First-principles data

Calculations on Na4Cl3Br in I4/mmm (biaxial ε∥ = -0.75%, (100) plane) with HSE06@PBE yield a theoretical smallest direct gap of 5.960 eV.
Calculations on VHf7Si8 in Pmmm with PET-OMAD-S (machine-learned potential) (remark: without LO-TO splitting) yield a highest zone-center phonon frequency of 354 cm⁻¹.